amorphous SiO2 with 4.1 OH per nm², surface O atom (bonded to Si, and to Si of the adsorbate; 0.7 Å below the adsorbate-free surface's top heavy atom; one of 3 alike) beside the adsorbed product of the step O-H* + (O)2Si(SiCl3)Cl* → (O)3Si(SiCl3)* + HCl (earlier: Si2Cl6 binds at O-H and loses Cl as HCl, then the grafted group loses Cl as HCl to another O-H; SiCl3 = trichlorosilyl), coverage 0.69 per nm² by r2SCAN+rVV10 (remark: one small patch, and a learned potential made the glass; the surface is metastable, as it has a lower form; the product may have lower forms) => bond length O-Si 1.68 Å, bond length O-Si (to the adsorbate) 1.66 Å